We ran the study of doping limits (r2SCAN+rVV10, against HSE06's band edges) on ordered Cd₀.₅Zn₀.₅S (space group No. 31) and found that its Fermi-level limit for hole doping, measured upward from the top of the valence band is -0.32 eV, its n-type doping limit (E_CBM − EF) is -0.22 eV and its higher of the two doping limits, each measured into the gap from its band edge is -0.22 eV.
We ran the study of doping limits (r2SCAN, against HSE06's band edges) on InCdNaI₂Br₂ (space group No. 62) and found that its Fermi-level limit for hole doping, measured upward from the top of the valence band is 1.14 eV, its n-type doping limit (E_CBM − EF) is 0.96 eV and its minimum of the electron and hole doping limits is 0.96 eV.